First-principles data

Na4Pu3RhS8 (R-3m) by r²SCAN -> average volume per atom 22 Å³/atom
Au2Pd3Ti2 (C2/m) by r²SCAN -> E_f -0.5 eV/atom
BaCdOPo (P63mc) by r2SCAN+rVV10 shifted to the HSE06 gap -> static index of refraction (electronic only) 2.53, optical dielectric constant 6.41, 589 nm refractive index 2.81, long-wavelength birefringence 0.248, birefringence value (Δn) at λ = 589 nm 0.391, absorption threshold for vertical transitions at α = 1 μm⁻¹ 1.59 eV
Ir2La2Zn3 (C2/m) by r²SCAN -> interband contribution to ε2 at 0.5 eV 49, interband contribution to ε2 at 0.75 eV 39, interband contribution to ε2 at 1 eV 36, interband contribution to ε2 at 1.25 eV 30, interband contribution to ε2 at 1.5 eV 22, interband contribution to ε2 at 2 eV 18
BiCGeLa4 (Cmcm) by r²SCAN -> total spin magnetic moment with spin-orbit coupling 0.36 μB per formula unit
BaZnMo2O8 (P-3m1) by r²SCAN -> theoretical smallest direct gap 4.57 eV
Br7Cs2Ge2Rb (C2/m) by r2SCAN+rVV10 shifted to the HSE06 gap -> static index of refraction (electronic only) 2.19, optical dielectric constant 4.78, 589 nm refractive index 2.41, long-wavelength birefringence 0.129, birefringence value (Δn) at λ = 589 nm 0.219, absorption threshold for vertical transitions at α = 1 μm⁻¹ 1.77 eV
Ga2Hf2Y (P4/mbm) by r²SCAN -> interband contribution to ε2 at 0.5 eV 60, interband contribution to ε2 at 0.75 eV 41, interband contribution to ε2 at 1 eV 27, interband contribution to ε2 at 1.25 eV 25, interband contribution to ε2 at 1.5 eV 16, interband contribution to ε2 at 2 eV 11
AgLa3Zn8 (R3m) by r²SCAN -> 400–700 nm absorption cross section per volume of a sphere in water in the small-particle limit 14 μm²/μm³, 700–1350 nm absorption cross section per volume of a sphere in water in the small-particle limit 3.5 μm²/μm³
Ge2Mg2Ru (C2/m) by r²SCAN -> interband contribution to ε2 at 3 eV 16, interband contribution to ε2 at 5 eV 9.3
V3Rh4Ga (P21) by r²SCAN -> Ga 4p electron count per atom (filled states) 2.4, band center ε_4p − EF of occupied Ga states -3.97 eV
Bi2Pd5 (Cccm) by r²SCAN -> bare plasma frequency ωpl 3.54 eV, root-mean-square Fermi velocity 4.23 ×10⁵ m/s, ρ0λ product 17.7 ×10⁻¹⁶ Ω m², ωp,min 3.02 eV, largest intraband plasma frequency 4.06 eV, ρ0λ along the best axis 13.9 ×10⁻¹⁶ Ω m²
Ba2IrPd3Sn4 (P-4m2) by r²SCAN -> electric field gradient (EFG) Vzz at barium nuclei -1.06 ×10²¹ V/m², Ba quadrupolar asymmetry parameter ηQ 0.76, size of the Ba NMR quadrupolar coupling CQ 6.06 MHz, frequency of the uppermost Ba NQR line 3.31 MHz
Sr6Bi2PSe (P21/c) by r2SCAN+rVV10 -> Se 4p electron count per atom (filled states) 5.4, band center ε_4p − EF of occupied Se states -4.08 eV
BaPdSr4 (C2/m) by r²SCAN -> DOS at the Fermi level 0.67 per eV per atom
Au2SbZn (C2/m), 121Sb Mössbauer parameters by r²SCAN -> δIS (Sb, rel. to InSb) -2.65 mm/s, Sb quadrupole coupling constant 4.02 mm/s, electric field gradient (EFG) Vzz at antimony nuclei -9.18 ×10²¹ V/m², Sb quadrupolar asymmetry parameter ηQ 0.47
Cu5O8Zn (F-43m) by r²SCAN -> conduction-band effective mass 2.10 m₀
NaNpO8W2 (I-4) by r2SCAN+U -> O 2p electron count per atom (filled states) 4.8, centre of gravity of the occupied O 2p states with respect to the top of the valence band -4.86 eV
La3Mg (I4/mmm) by r²SCAN -> interband contribution to ε2 at 3 eV 7.5, interband contribution to ε2 at 5 eV 3.8
Au2CaMg (R-3m) by r²SCAN -> mean Bader effective charge QB of Ca 1.43 e, mean Bader effective charge QB of Mg 1.53 e, mean Bader effective charge QB of Au -1.48 e
B7Sc3W (Cmcm) by r²SCAN -> bare plasma frequency ωpl 1.72 eV, root-mean-square Fermi velocity 3.25 ×10⁵ m/s, ρ0λ product 58.6 ×10⁻¹⁶ Ω m², ωp,min 1.47 eV, largest intraband plasma frequency 2.09 eV, ρ0λ along the best axis 41.9 ×10⁻¹⁶ Ω m²
Ga3Ir4Ti (Pmma) by r²SCAN -> Ti 3d electron count per atom (filled states) 2.8, band center ε_3d − EF of occupied Ti states -3.30 eV, Ir 5d electron count per atom (filled states) 8.1, band center ε_5d − EF of occupied Ir states -3.52 eV, Ga 4s electron count per atom (filled states) 1.0, band center ε_4s − EF of occupied Ga states -8.46 eV
CrFe6Ge (Pm-3) by r²SCAN -> average volume per atom 12 Å³/atom
Li4O6PbPt (C2) by r2SCAN shifted to the HSE06 gap -> n(589 nm, E ⊥ ab) 2.14, refractive index at 589 nm for light polarized along a 2.32, refractive index along the b axis at 589 nm 2.34
VNiCuZn (P4mm) by r2SCAN+SOC -> orbital moment μL of V for spins parallel to the c axis -0.014 μB, V orbital moment for magnetization along the a axis -0.008 μB
ScSn6Ta6 (P6/mmm) by r²SCAN -> E_f -0.2 eV/atom
BaNiRh2 (R3m) by r²SCAN -> largest spin magnetic moment in an atom-centered sphere 0.61 μB
C12H14N2O (P-1) by r2SCAN+rVV10 -> mean C Bader volume 9.4 Å^3, mean H Bader volume 6.2 Å^3, mean O Bader volume 17.9 Å^3, mean N Bader volume 14.2 Å^3
CCa2Ge2Ru2 (C2/m) by r²SCAN -> N_3d(EF) of Ca in states/(eV·Ca atom) 0.24, N_4d(EF) of Ru in states/(eV·Ru atom) 0.51, N_4s(EF) of Ge in states/(eV·Ge atom) 0.035, N_4p(EF) of Ge in states/(eV·Ge atom) 0.23, N_2p(EF) of C in states/(eV·C atom) 0.17
Ba3Fe3Se7 (P63mc) by r2SCAN+rVV10 -> largest spin magnetic moment in an atom-centered sphere 3.34 μB, average spin splitting in the highest 1 eV of occupied states 0.018 eV, avg. spin splitting (CBM to CBM + 1 eV) 0.009 eV, relative energy of the lowest-lying non-altermagnetic spin structure (lowest altermagnet taken as zero) 0.8 meV per magnetic atom
AlF6InV (P312) by r2SCAN+U -> hole effective mass in the ab plane 26 m₀
Eu3NPb (Pm-3m) by r2SCAN+rVV10 -> Pb 6p electron count per atom (filled states) 3.0, band center ε_6p − EF of occupied Pb states -1.13 eV, N 2p electron count per atom (filled states) 4.0, band center ε_2p − EF of occupied N states -2.35 eV